formula, case, functional, remark, quadrupole coupling C_Q of ⁷¹Ga [MHz]
amorphous InGaZnO4 of low density (5.24 g/cm³), "Ga atom (bonded to 4 O; 2.80 Å from the defect) at an O vacancy holding one H (charge -1; as H on metal; the missing O was bonded to 2 Ga and 2 Zn; nearest metals Ga at 1.8 Å, Zn at 2.5 Å, Ga at 2.9 Å, In at 3.3 Å and Zn at 3.5 Å)", HSE06 on r2SCAN geometries, "such values missed their lab check; a learned potential made the glass; it may ionize in a larger cell; metals trap two of the electrons, and in HSE06 such forms are almost never as stable as charge +1; includes a lasting rearrangement of the glass", 31.5